First-principles data

Cu₂K₄PSb in Amm2, #38 / HSE06 / calculated widest band gap in the vicinity of the Fermi level: 1.809 eV / calculated energy separation between the highest filled and lowest empty states: 1.809 eV
WTa₄Se₁₀, isolated sheet / vdW-DF-cx / work function Φ: 5.42 eV